First-principles data

compound, system, method, remark, result
amorphous In-Ga-Zn-O (In:Ga:Zn = 10:1:1), "In atom (bonded to 4 O; to 5 O without the defect; 2.66 Å from the defect) at an O vacancy holding one H (charge -1; as H on metal; the missing O was bonded to 2 In and 1 Ga; nearest metals Ga at 2.0 Å, In at 2.7 Å, In at 3.0 Å, In at 3.1 Å and In at 3.4 Å)", DFT-r2SCAN, "not checked against measurements; a learned potential made the glass; it may ionize in a larger cell; metals trap two of the electrons, and in HSE06 such forms are almost never as stable as charge +1; includes a lasting rearrangement of the glass; without the cell's charged background, about 0.2 eV higher per unit of positive charge; with the core hole its sign may differ", "In 1s BE shift (initial state only) vs. mean In BE of the defect-free film 0.73 eV; In 1s binding energy shift without final-state effects, relative to the same atom in the absence of the defect 0.62 eV"
atomic H adsorbed on Mo(110) precovered with 2.3 (Cp) per nm², 1.75 nm² cell, rev-vdW-DF2, this method missed its lab check on clean surfaces, formation energy with H2(g) as the reference state -0.69 eV
Hf(NH2)Cl on Hf/N-terminated HfN(100), -, RPBE//rev-vdW-DF2, the same calculation in rev-vdW-DF2 missed its lab check; the program warned about an electronic state, "ΔE_f [Hf(s), HCl(g), NH3(g), H2(g) reference] -2.41 eV"
activated complex through which TiI4 and Al(C2H5)3 exchange ligands in the gas phase to form Ti(C2H5)I3 and Al(C2H5)2I, step 1 of the 2-step path with 2S+1 = 1, ωB97X-D3(BJ), -, magnitude of ν_imag 54 cm^-1; Hirshfeld fragment charge (first reactant) 0.23 e